Calculated properties

Rh(C2H4)2(O2C5H7) adsorbed on O-precovered Rh(111) at 7.6 O nm⁻² (1.57 nm² cell, acac: acetylacetonate) was studied in optB88-vdW//rev-vdW-DF2 (remark: the same calculation in rev-vdW-DF2 missed its lab check on clean surfaces; it may split as it lands; the layer has a lower arrangement that the search missed; it binds differently on the clean surface), where its ΔΔE_ads vs. clean surface (positive = weaker binding) equals 0.59 eV.
MoCl5(ads) on NH-precovered Mo(321) with a NH areal density of 10.8 × 10^14 cm⁻² (slab cell with a surface area of 1.11 nm²) was studied in rev-vdW-DF2 (remark: this method missed its lab check on clean surfaces; the layer rearranges into a higher form than its reference, and a lower one may exist; an adsorbed state may be short-lived; it may split as it lands), where its ΔΔE_ads vs. clean surface (positive = weaker binding) equals 3.26 eV.